crystal & case & method & shortest bond from adsorbate S to surface Co [Å] & largest change in S-H bond length on adsorption [Å] & largest change in S-C bond length on adsorption [Å] & largest change in C-H bond length on adsorption [Å] \\
\hline
MeSH adsorbed on bare CoSi2(111), ending in a Si-Co-Si trilayer & coverage 0.91 per nm², intact & r²SCAN+rVV10 & 2.24 & 0.014 & 0.011 & 0.002 \\